{"compound": "carbon", "space_group": "Fd-3m, No. 227", "system": "Au at a substitutional site (Au_C), neutral charge state, spin moment 3 μB, defect density 1×10²⁰ cm⁻³", "method": "HSE06 (partly with r2SCAN force constants) + T-matrix and Boltzmann transport", "remark": "the same calculation in r2SCAN missed its lab check; leaves out scattering by the defect's spin or reorientation; from a small supercell, whose images affect the defect strongly", "LTC at 300 K with the defect modelled solely by its mass difference ΔM [W/(m K)]": 519, "lattice thermal conductivity κL at 300 K including only the force-constant perturbation of the defect [W/(m K)]": 985}
{"compound": "cubic BAs", "space_group": "F-43m", "system": "interstitial Ta, charge +1, no free-carrier scattering, 1e20 defects/cm³", "method": "r2SCAN + T-matrix and Boltzmann transport", "remark": "this method missed its lab check on dopants that give free carriers", "LTC at 300 K with the defect modelled as massless and altering only the interatomic force constants [W/(m K)]": 78.3}
{"compound": "bixbyite indium oxide", "space_group": "Ia-3, No. 206", "system": "Fe-on-In substitution (Fe_In), S6-symmetric In site, charge +2, 3 unpaired electrons, no free-carrier scattering, 1e20 defects/cm³", "method": "PBEsol (partly with r2SCAN force constants) + T-matrix and Boltzmann transport", "remark": "the same calculation in r2SCAN missed its lab check on dopants that give free carriers; the defect's scattering is probably a little low; leaves out scattering by the defect's spin or reorientation; the change in the bonds probably reaches beyond the atoms calculated", "lattice thermal conductivity κL at 300 K for a boundary mean free path of 20 nm [W/(m K)]": 3.23, "lattice thermal conductivity κL at 300 K for a boundary mean free path of 100 nm [W/(m K)]": 5.30, "lattice thermal conductivity κL at 300 K for a boundary mean free path of 1000 nm [W/(m K)]": 8.92}
{"compound": "alpha-alumina", "system": "Zn-on-Al substitution (Zn_Al), defects of charge -1, no scattering by free electrons or holes, mean over crystal directions", "method": "r2SCAN + T-matrix and Boltzmann transport", "remark": "this method missed its lab check on dopants that give free carriers; the defect's scattering is probably a little low", "300 K lattice thermal conductivity at a defect density of 1E17 cm-3 [W/(m K)]": 39.5, "phononic thermal conductivity at 300 K with 1 × 10¹⁸ defects per cubic centimeter [W/(m K)]": 39.4, "lattice thermal conductivity at 300 K for a defect concentration of 1 × 10¹⁹ cm⁻³ [W/(m K)]": 38.2, "κph (T = 300 K, N_def = 1 × 10²⁰ cm⁻³) [W/(m K)]": 31.6, "lattice thermal conductivity (LTC) with 1 × 10^21 defects/cm^3 at T = 300 K [W/(m K)]": 18.2}
{"compound": "tetragonal rutile tin dioxide", "system": "Y-on-Sn substitution (Y_Sn), defects of charge -1, no scattering by free electrons or holes, mean over crystal directions", "method": "HSE06 (partly with r2SCAN force constants) + T-matrix and Boltzmann transport", "remark": "the same calculation in r2SCAN missed its lab check on dopants that give free carriers; the defect's scattering is probably a little low", "300 K lattice thermal conductivity at a defect density of 1E17 cm-3 [W/(m K)]": 47.7, "phononic thermal conductivity at 300 K with 1 × 10¹⁸ defects per cubic centimeter [W/(m K)]": 47.6, "lattice thermal conductivity at 300 K for a defect concentration of 1 × 10¹⁹ cm⁻³ [W/(m K)]": 46.8, "κph (T = 300 K, N_def = 1 × 10²⁰ cm⁻³) [W/(m K)]": 41.1, "lattice thermal conductivity (LTC) with 1 × 10^21 defects/cm^3 at T = 300 K [W/(m K)]": 25.0}
{"compound": "wurtzite indium nitride", "system": "N vacancy, [defect] = 1×10²⁰ cm⁻³, q = +3, ignoring scattering from mobile carriers", "method": "PBEsol (partly with r2SCAN force constants) + T-matrix and Boltzmann transport", "remark": "the same calculation in r2SCAN missed its lab check on dopants that give free carriers; the defect's scattering is probably a little low; the host's gap nearly or wholly closes in this functional; a lower structure may have been missed; this charge state may not be the stable one", "in-plane (⊥ c) lattice thermal conductivity at 300 K [W/(m K)]": 37.1, "lattice thermal conductivity along the c axis at 300 K [W/(m K)]": 39.9}
{"compound": "B1 magnesium oxide", "system": "Ba-on-Mg substitution (Ba_Mg), 1 × 10²⁰ neutral defects per cubic centimeter", "method": "PBEsol (partly with r2SCAN force constants) + T-matrix and Boltzmann transport", "remark": "the same calculation in r2SCAN missed its lab check", "LTC at 300 K with the defect modelled solely by its mass difference ΔM [W/(m K)]": 43.4, "lattice thermal conductivity κL at 300 K including only the force-constant perturbation of the defect [W/(m K)]": 36.3}
{"compound": "hexagonal gallium nitride", "system": "Ga vacancy, defects of charge -3 at 1×10²⁰ cm⁻³, no scattering by free electrons or holes, mean over crystal directions", "method": "HSE06 (partly with r2SCAN force constants) + T-matrix and Boltzmann transport", "remark": "the same calculation in r2SCAN missed its lab check on dopants that give free carriers; the defect's scattering is probably a little low; a lower structure may have been missed; this charge state may not be the stable one", "lattice thermal conductivity κL at 300 K for a boundary mean free path of 20 nm [W/(m K)]": 14.2, "lattice thermal conductivity κL at 300 K for a boundary mean free path of 100 nm [W/(m K)]": 27.2, "lattice thermal conductivity κL at 300 K for a boundary mean free path of 1000 nm [W/(m K)]": 48.7}
{"compound": "β-silicon nitride", "system": "P-on-N substitution (P_N), 6h N site, charge +1, 1 unpaired electron, no free-carrier scattering, 1e20 defects/cm³, averaged over directions", "method": "r2SCAN + T-matrix and Boltzmann transport", "remark": "this method missed its lab check on dopants that give free carriers; leaves out scattering by the defect's spin or reorientation; this method makes the pure crystal's conductivity far too high", "LTC at 300 K with the defect modelled solely by its mass difference ΔM [W/(m K)]": 166}
{"compound": "AlSb", "space_group": "F-43m", "system": "Te on Sb's site, charge +1, no free-carrier scattering, 1e20 defects/cm³", "method": "PBEsol (partly with r2SCAN force constants) + T-matrix and Boltzmann transport", "remark": "the same calculation in r2SCAN missed its lab check on dopants that give free carriers; the defect's scattering is probably a little low", "lattice thermal conductivity κL at 300 K including only the force-constant perturbation of the defect [W/(m K)]": 37.6}
{"compound": "4H-silicon carbide", "space_group": "P63mc, No. 186", "system": "Ge-on-C substitution (Ge_C), 4H phase, 1×10^20 cm^-3 neutral defects on hexagonal C sites, average over crystal directions", "method": "r2SCAN + T-matrix and Boltzmann transport", "remark": "this method missed its lab check", "lattice thermal conductivity κL at 300 K for a boundary mean free path of 20 nm [W/(m K)]": 24.5, "lattice thermal conductivity κL at 300 K for a boundary mean free path of 100 nm [W/(m K)]": 51.2, "lattice thermal conductivity κL at 300 K for a boundary mean free path of 1000 nm [W/(m K)]": 88.5}
{"compound": "BN", "space_group": "F-43m", "system": "Sb on B's site, charge +2, no free-carrier scattering, 1e20 defects/cm³", "method": "r2SCAN + T-matrix and Boltzmann transport", "remark": "this method missed its lab check on dopants that give free carriers; the defect's scattering is probably a little low", "lattice thermal conductivity κL at 300 K including only the force-constant perturbation of the defect [W/(m K)]": 442}
{"compound": "beta-gallium oxide", "system": "Ge-on-Ga substitution (Ge_Ga), tetrahedral Ga site, q = +1, free-carrier scattering neglected, defect concentration 1 × 10²⁰ cm⁻³, lattice parameters b < c < a", "method": "r2SCAN + T-matrix and Boltzmann transport", "remark": "this method missed its lab check on dopants that give free carriers; the defect's scattering is probably a little low", "lattice thermal conductivity along the a axis at 300 K [W/(m K)]": 14.0, "κph (∥ b, T = 300 K) [W/(m K)]": 22.5, "phonon thermal conductivity normal to the (001) plane at 300 K [W/(m K)]": 18.0}
{"compound": "ZnInGaO4", "space_group": "R3m", "system": "Hf on Zn's site, ordered model, charge +2, no free-carrier scattering, 1e20 defects/cm³", "method": "HSE06 (partly with r2SCAN force constants) + T-matrix and Boltzmann transport", "remark": "the same calculation in r2SCAN missed its lab check on dopants that give free carriers; the defect's scattering is probably a little low; the real, disordered material conducts heat much less well", "in-plane (⊥ c) lattice thermal conductivity at 300 K [W/(m K)]": 21.5, "lattice thermal conductivity along the c axis at 300 K [W/(m K)]": 16.4}
{"compound": "argutite (germanium dioxide)", "system": "C-on-O substitution (C_O), uncharged defects, mean over crystal directions", "method": "HSE06 (partly with r2SCAN force constants) + T-matrix and Boltzmann transport", "remark": "the same calculation in r2SCAN missed its lab check; the change in the bonds probably reaches beyond the atoms calculated", "300 K lattice thermal conductivity at a defect density of 1E17 cm-3 [W/(m K)]": 52.5, "phononic thermal conductivity at 300 K with 1 × 10¹⁸ defects per cubic centimeter [W/(m K)]": 52.4, "lattice thermal conductivity at 300 K for a defect concentration of 1 × 10¹⁹ cm⁻³ [W/(m K)]": 51.6, "κph (T = 300 K, N_def = 1 × 10²⁰ cm⁻³) [W/(m K)]": 45.9, "lattice thermal conductivity (LTC) with 1 × 10^21 defects/cm^3 at T = 300 K [W/(m K)]": 27.8}
{"compound": "silicon-I", "system": "Ru at a substitutional site (Ru_Si), 1 × 10²⁰ neutral defects per cubic centimeter", "method": "PBEsol (partly with r2SCAN force constants) + T-matrix and Boltzmann transport", "remark": "the same calculation in r2SCAN missed its lab check; from a small supercell, whose images affect the defect strongly", "lattice thermal conductivity κL at 300 K for a boundary mean free path of 20 nm [W/(m K)]": 11.8, "lattice thermal conductivity κL at 300 K for a boundary mean free path of 100 nm [W/(m K)]": 21.9, "lattice thermal conductivity κL at 300 K for a boundary mean free path of 1000 nm [W/(m K)]": 34.4}